Calculated properties

crystal  system  theory  remark  mean boron-molybdenum bond length to the surface [Å]  mean oxygen-molybdenum bond length to the surface [Å]  mean carbon-molybdenum bond length to the surface [Å]  mean charge of a molecule's largest adsorbed fragment from Bader analysis [e]  Δμ per cell vs. the uninhibited surface (positive for positive end outward) [e Å]
clean Mo(110)  inhibitor layer of pinacolborane (bound by HBpin → BC6H12O2* + ½ H2), 1.54 nm² cell, 0.7 molecules per nm²  r2SCAN+rVV10  this form may be reached only by further steps  2.36  2.21  2.38  -1.16  0.76